Simulation summary

compound, symmetry, system, functional, remark, result
wurtzite AlN, P63mc, "Ge on Al's site next to Ge on Al's site, charge -1, spin 1/2, about Cs symmetry, nucleus: Ge with 4 N at 1.88 to 2.01 Å, part of the defect and with the most spin", PBEsol on HSE06 geometries, this charge is never the stable one, ⁷³Ge NQCC (eQV_zz/h) -29.4 MHz; Voronoi spin population of the atom 0.253 electrons
Y2O3 glass, -, "reaction Y-O + H2 → Y-H + H-O of one molecule with one Y-O bond, single 2.32 Å bond picked for low TS energy, attacked Y 6-fold coordinated by O, leaving O 3-fold coordinated by Y with its other bonds at 96° and 131° to this one", PBE0-D3(BJ) on r2SCAN+rVV10 geometries, "barely checked against measurements; a learned potential made the glass; other bonds change too; probably about 0.2 eV too low, to judge by coupled cluster on molecules; the search is unsure in glasses with a metal", ETS (vs. free gas + empty glass) 0.16 eV
β-Ga2O3, C2/m, "Zn on Ga's site next to interstitial H, charge +1, spin 1/2, on the Ga site with 4 O at a mean 1.84 Å, about C1 symmetry, nucleus: Ga with 4 O at 1.81 to 1.91 Å, 1.91 Å from the atom with the most spin", DFT-HSE06, -, nuclear quadrupole coupling constant (NQCC) of gallium-69 32.4 MHz; η_EFG 0.63; Voronoi spin population of the atom -0.006 electrons; spin-up minus spin-down s occupation in the atom's PAW sphere -0.004 electrons; p-projected spin magnetization within the atom's PAW sphere -0.009 electrons; atomic d spin population ρd (PAW sphere) 0.003 electrons
H/Si(001)-(2×1) surface subjected to −3.0% in-plane biaxial strain, -, "neutral Bi atom on Si's site, computational cell spanning 2.22 nm^2", r2SCAN+rVV10, "this method missed its lab check; a state is metallic, and so sensitive to the k-mesh", "segregation energy from the ninth atomic layer to the top atomic layer, with that site's H gone to the gas as ½ H2 (negative if favourable) -1.85 eV"
the aqueous cleavage of the Ti-N bond of Ti(NH2)3-NHTi(NH2)3 (a cluster model of a nitrogen-rich nitride of Ti) by HO2⁻ (keeping its O-O bond), -, "3 further explicit waters, etchant at 1 mol/L, an alternative to the lowest path found, a path on which the metal first binds the new group", ωB97M-V/C-PCM//B3LYP-D4, "this method missed its lab check; the metal has fewer neighbors than in many solids, so may react far more easily than its film; the metal may hold too few waters; ωB97M-V's barriers on metals are below measured ones; forms with a further bridge, which can be much lower, were left out", Gibbs free energy barrier at 25 °C (largest rise from the reactants or any preceding minimum) 34.7 kJ mol⁻¹
Al(N(CH3)2)2(EtCp) adsorbed on Al-terminated NiAl(100), -, -, rev-vdW-DF2, "this method missed its lab check on binding energies; an adsorbate's ring lies on the surface, and has nearly left its metal; some starts fell apart, so it may be short-lived", "adsorption Gibbs free energy ΔG_ads(T, p) at T = 200 °C and p = 10 Pa, harmonic approximation -2.46 eV; adsorption Gibbs free energy ΔG_ads(T, p) at T = 300 °C and p = 10 Pa, harmonic approximation -2.07 eV; adsorption Gibbs free energy ΔG_ads(T, p) at T = 400 °C and p = 10 Pa, harmonic approximation -1.68 eV"
amorphous Ga-Zn oxide (Ga:Zn = 1:1), -, "H atom (of a hydroxyl; nearest O at 1.007 and 1.60 Å; its O has Zn at 1.99 Å (which has 4 O), Zn at 2.03 Å (4 O), Zn at 2.10 Å (4 O)) at interstitial H (charge -1; as a hydroxyl; nearest metals Zn at 2.4 Å, Zn at 2.4 Å, Zn at 2.5 Å, Zn at 2.6 Å and Ga at 2.7 Å)", DFT-r2SCAN, "such values missed their lab check, which had only other elements; a learned potential made the glass; metals trap two of the electrons; includes a lasting rearrangement of the glass", ²H QCC (C_Q) 0.174 MHz; quadrupolar asymmetry 0.00
Cl/Ru(10-10) with 8.7 Cl atoms nm⁻² adsorbed on the originally clean surface, -, "removal of one surface atom as RuCl3(g), in-plane supercell area: 0.92 nm2", RPBE//r2SCAN+rVV10, not checked against measurements; an upper bound; its electronic state is in doubt; r2SCAN+rVV10's magnetism here may be an artefact, "removal energy at the easiest site found, with any ligands taken from the surface 4.91 eV"
hexagonal zirconium, #194, "vacancy-mediated Ir diffusion, Zr-site substitutional–vacancy pair, vacancy also on the Zr site", optB86b-vdW on r2SCAN geometries, the same calculation in r2SCAN missed its lab check on differences between solutes, Q with thermal equilibrium vacancies 2.89 eV; extrinsic diffusion activation energy (fixed vacancy concentration) 0.73 eV
zinc oxide, -, "Ag_Zn-S_O pair, charge 0, spin 1/2, about C3v symmetry, nucleus: S with 3 Zn at 2.27 Å and 1 Ag at 2.32 Å, part of the defect, 2.32 Å from the atom with the most spin", DFT-HSE06, -, quadrupole coupling constant (QCC) eQV_zz/h for sulfur-33 -20.4 MHz; η_EFG 0.00; Voronoi spin population of the atom 0.321 electrons; spin-up minus spin-down s occupation in the atom's PAW sphere 0.014 electrons; p-projected spin magnetization within the atom's PAW sphere 0.206 electrons
oxygen vacancy near the a-La2O3/a-HfO2 interface, -, "layer: amorphous HfO2, distance from interface 2: 1.2 Å, bonded atoms: 3 Hf + 1 La", DFT-r2SCAN, one site in one model; a metastable level in HSE06; the glass itself may hold the carrier; a lower structure may be missing; the same calculation in HSE06 missed its lab check, (+2/+1) charge transition level above the a-La2O3 VBM 3.38 eV
saddle point for gas-phase formation of Sn(GeH2CH3)(CH3)3 from Sn(CH3)4 and GeH2 by insertion, -, on the singlet surface, ωB97X-D3(BJ), -, distance between the Sn and C atoms of the bond being broken 2.39 Å; bond order (Mayer) of the Sn–C bond undergoing cleavage 0.58; Sn-Ge distance (forming bond) 2.71 Å; MBO(Sn···Ge) for the bond being formed 0.54; Ge-C distance (forming bond) 2.39 Å; MBO(Ge···C) for the bond being formed 0.53
"In-Ga-Zn oxide (amorphous, 1:2:1 metal atomic ratio)", -, "Ga atom (neighbours O at 1.82, 1.89 and 1.94 Å; H at 1.60 Å; nearest metal Zn at 3.19 Å; 1.6 Å from the defect) at an O vacancy holding one H (charge -1; as H on metal; the missing O was bonded to 1 In, 1 Ga and 1 Zn; nearest metals Ga at 1.8 Å, Zn at 2.1 Å, In at 2.6 Å, Zn at 3.0 Å and Ga at 3.2 Å)", LAK ΔSCF on r2SCAN geometries, "not checked against measurements; a learned potential made the glass; it may ionize in a larger cell; metals trap two of the electrons, and in HSE06 such forms are almost never as stable as charge +1; without the cell's charged background, about 0.2 eV higher per unit of positive charge", core-electron binding energy shift ΔCEBE of Ga 2p from the Ga mean in the defect-free film 0.27 eV
"surface reaction SiH2Cl2* → SiH2Cl* + Cl* on NiSi (111), Ni/Si-terminated, carrying 1.9 Cp per nm² beforehand", -, periodic surface cell of 1.54 square nanometres, harmonic transition-state theory on RPBE//rev-vdW-DF2, "getting through the layer probably has a higher barrier; only an estimate, as no saddle converged", "log10(k_rev/s⁻¹) at 300 °C, per site at unit coverages -1.9; log10(sr) at 300 °C, with sr the reactive sticking coefficient without blocking by the layer -8.1"
reaction Ti(C6H6)2(g) + Si2H6(g) → TiSi2(s) + C6H6(g) + 3 C2H2(g) + 3 H2(g), -, -, optB88-vdW//rev-vdW-DF2, "this method missed its lab check, putting depositions too far uphill", "ΔE_elec of reaction 5.23 eV; free energy change of the reaction at 200 °C, 1 bar of each gas 1.58 eV; free energy change of the reaction at 300 °C, 1 bar of each gas 0.90 eV; free energy change of the reaction at 400 °C, 1 bar of each gas 0.20 eV"
*SiH2F → *SiHF + *H on the Co/Si-terminated CoSi2(110) facet, -, -, harmonic transition-state theory on RPBE//rev-vdW-DF2, -, "base-10 logarithm of the forward reaction rate constant in s⁻¹ at 200 °C 12.1; base-10 logarithm of the forward reaction rate constant in s⁻¹ at 300 °C 12.4; base-10 logarithm of the forward reaction rate constant in s⁻¹ at 400 °C 12.7; log10(k_rev/s⁻¹) at 300 °C, per site at unit coverages 13.1"
amorphous SiO2 with surface densities of 2.1 OSi(CH3)3 and 2.1 OH per nm², -, "C atom (in C7H6O; bonded to H and 2 C; one of 5 alike) of reacted benzaldehyde (turned into C8H9O (with CH3 from the slab, on Si)), coverage = 0.69/nm2", HSE06 ΔSCF on r2SCAN+rVV10 geometries, "not checked against measurements; one small patch, and a learned potential made the glass; the surface is metastable, as it has a lower form; other products may be lower", "core-level C 1s binding-energy shift (relative to C bonded to H and 2 C in gaseous benzaldehyde, a mean over 5 such atoms) -1.47 eV"
gas-phase reaction Rh(acac) + H2S → RhH(acac)(SH), -, acac: acetylacetonate, ωB97X-D3(BJ), -, interatomic distance of the former S–H bond in the product 2.54 Å; Mayer bond order of the broken S-H bond in the product 0.08; new Rh–S bond length in the product 2.21 Å; product Mayer bond order for the newly created Rh–S bond 1.19; new Rh–H bond length in the product 1.50 Å; product Mayer bond order for the newly created Rh–H bond 0.93
Al–Br scission step Al(N(CH3)2)3Br* → Al(N(CH3)2)3* + Br* on the Al-terminated D023 ZrAl3(110) slab, -, -, optB88-vdW//rev-vdW-DF2, this method puts whole depositions too far uphill, ΔrE for separately adsorbed species -0.45 eV
monoclinic ZrO2, P21/c, "Cl on O's site next to Sc on Zr's site, charge -1, spin 1/2, on the O site with 3 Zr at a mean 2.09 Å, about C1 symmetry, nucleus: O with 4 Zr at 2.11 to 2.30 Å, 2.11 Å from the atom with the most spin", DFT-HSE06, -, smallest-magnitude principal value of the ¹⁷O hyperfine tensor 6.79 MHz; intermediate-magnitude principal value of the ¹⁷O hyperfine tensor 9.47 MHz; ¹⁷O HFC principal value Aii (greatest in magnitude) -11.7 MHz; core-polarization contribution to the ¹⁷O isotropic hyperfine coupling constant 3.00 MHz
Al diffusion along the coincidence interface of Rh(111) with Al-terminated α-Al2O3(0001), -, "surface cell ratio 3:1, misorientation 30°, ε1 = -2.2% and ε2 = -2.2% in Al2O3", RPBE, the same calculation in r2SCAN missed its lab check; an idealized interface; the cell's two interfaces act on each other across the thin layer, "relative energy of substitutional Al, referenced to the most stable Al state there 0.00 eV; energy of the Al–vacancy complex on Rh sites above the most stable Al configuration there 0.30 eV; excess energy of interstitial or interstitialcy Al over the most favorable Al state there 0.21 eV"
bare monoclinic-phase HfO2 (-111) substrate, -, "N atom (bonded to H, N and C) of intact adsorbed benzotriazole, coverage = 0.76/nm2", r2SCAN on r2SCAN+rVV10 geometries, "at best metastable, as a reacted form is lower", "initial-state Bader charge of N (no core hole) -0.81 e; Bader charge on N in the core-hole state, including the charge of the hole -0.95 e; adsorbate's uptake of Bader electrons in response to core ionisation (overstates the charge transfer) 0.17"
magnesium oxide, -, "V_O center, spin-polarized, total moment 0 μB at charge state +2 and 1 μB at charge state +1", DFT-HSE06, such values missed their lab check, "relaxation energy in charge state +2, from the equilibrium geometry of charge state +1 1.22 eV; Huang–Rhys factor in charge state +2, starting from the geometry of charge state +1 18; effective vibrational quantum ħΩ at charge +2 along the generalized coordinate Q between charge states +2 and +1 58 meV; relaxation energy in charge state +1, from the equilibrium geometry of charge state +2 1.25 eV; Huang–Rhys factor in charge state +1, starting from the geometry of charge state +2 19; effective vibrational quantum ħΩ at charge +1 along the generalized coordinate Q between charge states +2 and +1 60 meV"
Al at the coincidence-site interface formed by joining Rh(111) to Ti(0001), -, "energetically preferred site, coverage of one solute per 1.00 nm², surface cells matched 16:13, misorientation 13.9°, Ti in-plane strains 1.6% and 1.6%", DFT-r2SCAN, "an idealized interface, with no sites tried inside the Ti", shortest Al-Rh distance from the solute 2.65 Å; Q_Bader(Al solute) 2.01 e; magnetic moment of the Al solute (Hirshfeld) 0.00 μB; atomic volume of the Al solute (Voronoi) 14.0 Å³